Calculated properties

L10 NiPt (space group P4/mmm) was studied in DFT-PBE (remark: doubtful: the cell and its end members may not have kept one structure), where its mixing enthalpy (reference states: Ni and Pt, both in space group Fm$\bar{3}$m) equals -97.63 meV per atom.
Within SevenNet-0 (machine-learned potential), L12 Ni3Pt (space group Pm-3m) is found to have a mixing enthalpy (reference states: Ni and Pt, both in space group Fm$\bar{3}$m) of -44.82 meV per atom.
L12 NiPt$_{3}$ was studied in DFT (r2SCAN) (remark: doubtful: it includes the strain energy of another functional's geometry), where its mixing enthalpy (reference states: Ni and Pt, both in space group Fm$\bar{3}$m) equals -83.64 meV per atom.